DFT results

crystal	space group	system	method	remark	result
polar orthorhombic HfO<sub>2</sub>	Pca2<sub>1</sub>, #29	In on the Hf site, total magnetization (μB): 1 for q = -2, 0 for q = -3	hybrid DFT (HSE06)	one charge is never the lowest (negative U); the same atoms are lower as another defect; such values missed their lab check	relaxation energy (charge -2, from the geometry of charge -3) 1.52 eV; Huang Rhys factor (charge -2, from the geometry of charge -3) 73; effective phonon energy (charge -2, along the -2/-3 configuration coordinate) 18 meV; effective phonon energy (charge -3, along the -2/-3 configuration coordinate) 22 meV; emission width at 0 K (hole capture at charge -3) 0.50 eV
Co(acac)2 adsorbed on Si-terminated CoSi2(111) precovered with 2.7 acac per nm²	-	1.49 nm² cell, acac: acetylacetonate	optB88-vdW//rev-vdW-DF2	the same calculation in rev-vdW-DF2 missed its lab check on clean surfaces; an adsorbed state may be short-lived; the search may have missed a lower arrangement of the layer	adsorption energy (negative if bound) -1.24 eV
bond cleavage in CH<sub>3</sub>OH* yielding CH<sub>3</sub>O* and H* on the (211) facet of Ir after preadsorption of 1.6 C5H4Et per nm²	-	A = 1.82 nm²	r2SCAN+rVV10//rev-vdW-DF2	the same calculation in rev-vdW-DF2 missed its lab check on clean surfaces' barriers	activation barrier from the adsorbed reactant 0.45 eV; reverse activation barrier from the separately adsorbed products 1.39 eV
Ni at the Cu(111)/α-quartz SiO<sub>2</sub>(0001) coincidence interface with O-terminated SiO<sub>2</sub>	-	1 solute per 0.66 nm², 4:1 surface unit cell match, twist angle 0°, SiO<sub>2</sub> strain 2.8% and 2.8%	RPBE	the same calculation in r2SCAN missed its lab check; an idealized interface, with no sites tried inside the SiO2; the conductor would break within itself first; the bare oxygen-rich face may have a lower form	Rice-Wang change in the work of separation per solute atom (negative if embrittling) (solute on the Cu fracture surface) -0.08 eV